Calculated properties

Q: What does DFT-r2SCAN give for manganese dissolved at low concentration in orthorhombic AgAu2 (Immm, No. 71) (remark: it replaces Ag)?
A: The enthalpy of solution at saturation is 0.21 eV, the solute misfit volume is -1.5 Å³ per solute atom and the magnetic moment of the solute atom is 4.4 μB.

Q: What does DFT-r2SCAN give for aluminum dissolved at low concentration in orthorhombic YCu2 (Imma, No. 74) (remark: it replaces Cu)?
A: The enthalpy of solution at saturation is 0.30 eV and the solute misfit volume is 4.3 Å³ per solute atom.

Task: estimate the DFT-r2SCAN result for a dilute S solute in Co2Si (Pnma) (remark: it replaces Si).
Answer: enthalpy of solution at saturation 1.31 eV and solute misfit volume 0.5 Å³ per solute atom

Q: What does DFT-r2SCAN give for nickel dissolved at low concentration in Zr2InN MAX phase (remark: it replaces In)?
A: The enthalpy of solution at saturation is 1.49 eV, the solute misfit volume is -5.6 Å³ per solute atom and the magnetic moment of the solute atom is 0.2 μB.

Task: estimate the DFT-r2SCAN result for arsenic dissolved at low concentration in L12 scandium trialuminide (remark: it replaces Al).
Answer: enthalpy of solution at saturation 1.64 eV and solute misfit volume 0.8 Å³ per solute atom

Q: What does r²SCAN+rVV10 give for a dilute Ir solute in PtTe2 (P-3m1) (remark: it replaces Pt)?
A: The enthalpy of solution at saturation is -0.01 eV and the solute misfit volume is 0.2 Å³ per solute atom.

Q: What does DFT-r2SCAN give for a dilute Ga solute in Sc4GeS2 (Cmcm) (remark: it replaces Ge)?
A: The enthalpy of solution at saturation is 0.08 eV and the solute misfit volume is 1.4 Å³ per solute atom.

Q: What does DFT-r2SCAN give for copper dissolved at low concentration in orthorhombic Ti9Se2 (Pbam, No. 55) (remark: it replaces Se)?
A: The enthalpy of solution at saturation is 0.51 eV and the solute misfit volume is -1.7 Å³ per solute atom.

Task: estimate the DFT-r2SCAN result for phosphorus dissolved at low concentration in hexagonal TiFe6Ge6 (P6/mmm, No. 191) (remark: it replaces Ge).
Answer: enthalpy of solution at saturation 1.07 eV and solute misfit volume -0.6 Å³ per solute atom

Task: estimate the DFT-r2SCAN result for barium dissolved at low concentration in filled β-Mn-type Mo3Pd2N (remark: it replaces Mo).
Answer: enthalpy of solution at saturation 5.98 eV and solute misfit volume 16.0 Å³ per solute atom

Q: What does DFT-r2SCAN give for a dilute Mn solute in PdIn (Pm-3m) (remark: it replaces In)?
A: The enthalpy of solution at saturation is -0.02 eV, the solute misfit volume is -4.4 Å³ per solute atom and the magnetic moment of the solute atom is 4.3 μB.

Task: estimate the DFT-r2SCAN result for a dilute Si solute in ScPtZn (Cmcm) (remark: it replaces Zn).
Answer: enthalpy of solution at saturation 0.68 eV and solute misfit volume -1.8 Å³ per solute atom

Task: estimate the DFT-r2SCAN result for nickel dissolved at low concentration in cubic Mo3Co2N (P4132, No. 213) (remark: it replaces Co).
Answer: enthalpy of solution at saturation -0.11 eV, solute misfit volume -0.2 Å³ per solute atom and magnetic moment of the solute atom 0.1 μB

Task: estimate the DFT-r2SCAN result for chromium dissolved at low concentration in tetragonal TaMoN (P4/nmm, No. 129) (remark: it replaces Ta).
Answer: enthalpy of solution at saturation 0.36 eV, solute misfit volume -2.5 Å³ per solute atom and magnetic moment of the solute atom 2.2 μB

Task: estimate the DFT-r2SCAN result for sulfur dissolved at low concentration in orthorhombic NbVP (Pnma, No. 62) (remark: it replaces P).
Answer: enthalpy of solution at saturation 0.59 eV and solute misfit volume -0.8 Å³ per solute atom

Task: estimate the DFT-r2SCAN result for a dilute Cu solute in Co2Al9 (P21/c) (remark: it replaces Co).
Answer: enthalpy of solution at saturation 0.28 eV and solute misfit volume 3.2 Å³ per solute atom

Q: What does DFT-r2SCAN give for scandium dissolved at low concentration in cubic BaIrP (P213, No. 198) (remark: it replaces Ba)?
A: The enthalpy of solution at saturation is 1.61 eV and the solute misfit volume is -15.1 Å³ per solute atom.

Q: What does DFT-r2SCAN give for platinum dissolved at low concentration in cubic TiW (Fd-3m, No. 227) (remark: it replaces W)?
A: The enthalpy of solution at saturation is 0.91 eV and the solute misfit volume is -3.0 Å³ per solute atom.

Task: estimate the DFT-r2SCAN result for cobalt dissolved at low concentration in orthorhombic CrNiP (Pnma, No. 62) (remark: it replaces Ni).
Answer: enthalpy of solution at saturation 0.07 eV and solute misfit volume -2.4 Å³ per solute atom

Task: estimate the DFT-r2SCAN result for a dilute boron atom occupying a silicon lattice site (B(Si)) in orthorhombic Ir3Si4 (Pnma, No. 62).
Answer: enthalpy of solution at saturation 0.35 eV and solute misfit volume -6.2 Å³ per solute atom

Q: What does DFT-r2SCAN give for scandium dissolved at low concentration in cubic Ta3Ni20B6 (Fm-3m, No. 225) (remark: it replaces Ta)?
A: The enthalpy of solution at saturation is -0.08 eV and the solute misfit volume is 1.7 Å³ per solute atom.

Q: What does DFT-r2SCAN give for phosphorus dissolved at low concentration in tetragonal ZrTiN2 (P4/mmm, No. 123) (remark: it replaces N)?
A: The enthalpy of solution at saturation is 2.18 eV and the solute misfit volume is 11.8 Å³ per solute atom.

Task: estimate the DFT-r2SCAN result for aluminum dissolved at low concentration in cubic MnGa4 (Im-3m, No. 229) (remark: it replaces Ga).
Answer: enthalpy of solution at saturation 0.18 eV and solute misfit volume 0.5 Å³ per solute atom

Q: What does DFT-r2SCAN give for silver dissolved at low concentration in L10 CoPt (remark: it replaces Co)?
A: The enthalpy of solution at saturation is 0.73 eV and the solute misfit volume is 7.4 Å³ per solute atom.

Q: What does DFT-r2SCAN give for silicon dissolved at low concentration in hexagonal Pt2Sn3 (P63/mmc, No. 194) (remark: it replaces Sn)?
A: The enthalpy of solution at saturation is 0.19 eV and the solute misfit volume is -9.5 Å³ per solute atom.

Task: estimate the DFT-r2SCAN result for a dilute Ag solute in hexagonal Mn3Ge (P63/mmc) (remark: it replaces Ge).
Answer: enthalpy of solution at saturation 0.72 eV and solute misfit volume 14.3 Å³ per solute atom

Q: What does DFT-r2SCAN give for aluminum dissolved at low concentration in orthorhombic Sc2Te (Pnma, No. 62) (remark: it replaces Te)?
A: The enthalpy of solution at saturation is -0.04 eV and the solute misfit volume is -0.5 Å³ per solute atom.

Q: What does DFT-r2SCAN give for phosphorus dissolved at low concentration in hexagonal ScPdGe (P-62m, No. 189) (remark: it replaces Ge)?
A: The enthalpy of solution at saturation is 0.01 eV and the solute misfit volume is -4.0 Å³ per solute atom.

Q: What does DFT-r2SCAN give for a dilute Pd solute in D019 WCo3 (P63/mmc) (remark: it replaces Co)?
A: The enthalpy of solution at saturation is 0.40 eV and the solute misfit volume is 5.3 Å³ per solute atom.

Q: What does DFT-r2SCAN give for copper dissolved at low concentration in hexagonal HfRhGa (P-62m, No. 189) (remark: it replaces Rh)?
A: The enthalpy of solution at saturation is -0.17 eV and the solute misfit volume is -1.4 Å³ per solute atom.

Q: What does DFT-r2SCAN give for antimony dissolved at low concentration in tetragonal LaB2C2 (P4/mbm, No. 127) (remark: it replaces La)?
A: The enthalpy of solution at saturation is 5.26 eV and the solute misfit volume is 2.4 Å³ per solute atom.

Task: estimate the DFT-r2SCAN result for silicon dissolved at low concentration in orthorhombic HfPdSb (Pnma, No. 62) (remark: it replaces Sb).
Answer: enthalpy of solution at saturation -0.18 eV and solute misfit volume -8.4 Å³ per solute atom